First-principles data

Task: estimate the r2SCAN-D4//ωB97X-D3(BJ) result for the gas-phase reaction HfF<sub>4</sub> + HI → HfF<sub>3</sub>I + HF (remark: the same calculation in ωB97M-V missed its lab check on activation energies; the saddle lies below the separated products).
Answer: activation enthalpy at 298 K (from separated reactants, singlet path) 14.5 kJ/mol

Q: What does transition-state theory on optB88-vdW//r2SCAN+rVV10 give for tetrakis(dimethylamido)hafnium adsorbed on non-crystalline Si<sub>3</sub>N<sub>4</sub> with 4.3 surface NH<sub>2</sub> and 4.3 surface NH per square nanometer (lateral cell area: 1.16 nm²) (remark: not checked against measurements; one patch of a glass that a learned potential made; the adsorbed molecule has a nearly broken bond; the slab has a lower form)?
A: The Arrhenius activation energy of molecular desorption (250 °C) is 1.14 eV, the log10 of the rate constant of molecular desorption in s⁻¹ (150 °C) is 9.9 and the log10 of the rate constant of molecular desorption in s⁻¹ (250 °C) is 12.6.

Task: estimate the DFT (r2SCAN) result for a free-standing 1.17 nm thick (001) film of MoSi2 in I4/mmm (9 atomic layers, both faces Si-terminated and cut 1.29 Å above the next Mo layer, with 9.7 F atoms/nm² adsorbed in an ordered layer on the top face, 300 K, current along [010], by projection on atomic spheres).
Answer: share of the ballistic conductance (on the adsorbed F) 1.9 %, share of the ballistic conductance (layer 1 from the top, Si) 2.1 %, share of the ballistic conductance (layer 2 from the top, Mo) 41.6 %, share of the ballistic conductance (layer 3 from the top, Si) 0.9 %, share of the ballistic conductance (layer 4 from the top, Si) 1.7 % and share of the ballistic conductance (layer 5 from the top, Mo) 16.1 %

Task: estimate the RPBE//r2SCAN+rVV10 result for the reaction 2 Bi (top layer) → Bi2(g) + a dimer vacancy (desorption of a group V dimer) at the two atoms of one dimer (bare Bi and bare Bi) on bare germanium (001) wafer surface, 2×1 reconstructed (2.56 nm² slab cell) (remark: not checked against measurements; its electronic state is in doubt).
Answer: reaction energy (to the separated products) 3.26 eV

Task: estimate the hybrid DFT (HSE06) result for a F–vacancy defect pair (F<sub>O</sub>–V<sub>O</sub>) in m-HfO<sub>2</sub> (charge -2, spin 1/2, on the O site with 4 Hf at a mean 2.20 Å and the O site with 3 Hf at a mean 2.08 Å, about C1 symmetry, nucleus: O with 3 Hf at 2.02 to 2.11 Å, 3.63 Å from the atom with the most spin).
Answer: net p spin on the atom (in its PAW sphere) 0.007 electrons

Q: What does optB88-vdW//rev-vdW-DF2 give for SiH3SiH2 adsorbed on Ni(111) (remark: the same calculation in rev-vdW-DF2 missed its lab check; some starts fell apart, so it may be short-lived)?
A: The formation energy (against SiH4(g) and H2(g)) is -1.67 eV.

Q: What does r2SCAN+rVV10 give for atomic O adsorbed on bare Cu(111) (coverage 1.14 per nm²)?
A: The net Bader charge on the adsorbate is -1.00 e, the work function change on adsorption is 0.22 eV and the magnitude of the adsorbate's Hirshfeld spin moment is 0.00 μB.

Task: estimate the DFT (PBEsol) result for a Ni interstitial (Ni<sub>i</sub>) in AlN (defect charge +2, spin magnetic moment 2 μ<sub>B</sub>).
Answer: on-site force constant of Ni (softest direction) 11.6 eV/Å², on-site force constant of Ni (intermediate direction) 19.0 eV/Å² and on-site force constant of Ni (stiffest direction) 19.0 eV/Å²

Q: What does r2SCAN+rVV10 give for the reaction Ru(tmm)(CO)3 → C7H5O3Ru* + H* (by C-H scission; Ru(tmm)(CO)3 = tricarbonyl(trimethylenemethane)ruthenium) at a full inhibitor layer of butanethiol (bound by BuSH → C4H9S* + ½ H2; 5.7 per nm²), less one molecule per cell, on clean Ru(0001) surface (lateral cell area: 1.57 nm²) (remark: not checked against measurements; an unconfirmed saddle)?
A: The transition-state energy (relative to the separated reactants) is 0.56 eV, the activation barrier (from the adsorbed state) is 1.08 eV and the shift of the transition-state energy by the inhibitor (inhibited less uninhibited surface, each at its best site) is 4.19 eV.

Q: What does r2SCAN+rVV10 give for the etch step (*O)2SiF2 + H2O(g) + H2O(g) → (*O)SiF2(OH) + *OH + H2O(g) (H2O breaking the Si-O back bond, with a second H2O as the proton's relay) on hydroxylated α-quartz SiO<sub>2</sub>(0001) (9.7 geminal silanols/nm²) (periodic slab with a lateral area of 1.44 nm²)?
A: The Si-O distance at the transition state (a bond that the reaction forms) is 1.79 Å, the O-H distance at the transition state (a bond that the reaction forms, shorter of two) is 0.98 Å, the O-H distance at the transition state (a bond that the reaction forms, longer of two) is 1.21 Å, the O-H distance at the transition state (a bond that the reaction breaks, shorter of two) is 1.22 Å, the O-H distance at the transition state (a bond that the reaction breaks, longer of two) is 1.95 Å and the Si-O distance at the transition state (a bond that the reaction breaks) is 1.75 Å.

Q: What does HSE06 on r2SCAN geometries give for a Zn atom (neighbours O at 1.93, 1.99 and 2.01 Å; nearest metal Zn at 2.69 Å; 2.11 Å from the defect) at an O vacancy holding one H (charge 0; as H on metal; the missing O was bonded to 1 Ga and 2 Zn; nearest metals Ga at 1.8 Å, Zn at 1.9 Å, Zn at 2.1 Å, Zn at 3.0 Å and Ga at 3.4 Å) in amorphous Ga-Zn oxide (Ga:Zn = 1:2) (remark: a learned potential made the glass; this form is never the stable one in HSE06)?
A: The net s spin on the atom (in its PAW sphere) is 0.029 electrons, the net p spin on the atom (in its PAW sphere) is 0.043 electrons and the net d spin on the atom (in its PAW sphere) is 0.019 electrons.

Task: estimate the r2SCAN+rVV10 on rescaled rev-vdW-DF2 geometries result for substitutional Sb on one Si site 4.6 Å below the Si-terminated NiSi<sub>2</sub>(111) surface (remark: the same calculation in rev-vdW-DF2 missed its lab check on pure metals).
Answer: substitution energy (Sb taken from gaseous SbH3 minus 3/2 H2, Si returned to solid Si) 0.74 eV